Computed values

## hexagonal AlTl3 [P-6m2], 2 GPa
r2SCAN results
V/N: 25.9 Å³/atom